Calculated properties

SevenNet-0 (machine-learned potential) predicts that SnSi2 in P6/mmm (remark: doubtful: it relaxed to a cell whose proportions differ from the given one's by over 8%) has a mean atomic volume of 21.3 Å^3/atom. PBEsol gives Pb₂BiVO₆ in P4/mmm (P = 12 GPa) (remark: not the ground state) a dilatation ΔV/V of -8.155 %.